DFT results

Calculations on a vacant O site near the interface of orthorhombic-phase Hf₀.₅Zr₀.₅O₂(100) on amorphous SiO₂ (depth 5.9 Å into o-Hf₀.₅Zr₀.₅O₂ measured from interface 1, 1 Hf + 2 Zr coordination) with hybrid DFT (HSE06) (remark: one site in one model; this method missed its lab check) yield a position of the +2/+1 level above the valence-band top of orthorhombic Hf₀.₅Zr₀.₅O₂ of 3.64 eV, a transition level below conduction band of orthorhombic Hf0.5Zr0.5O2 (+2/+1) of 1.93 eV, a (+2/+1) charge transition level above the a-SiO₂ VBM of 4.29 eV, a conduction band minimum of amorphous SiO₂ minus the (+2/+1) charge transition level of 3.18 eV, a position of the +1/0 level above the valence-band top of orthorhombic Hf₀.₅Zr₀.₅O₂ of 4.08 eV and a transition level below conduction band of orthorhombic Hf0.5Zr0.5O2 (+1/0) of 1.49 eV.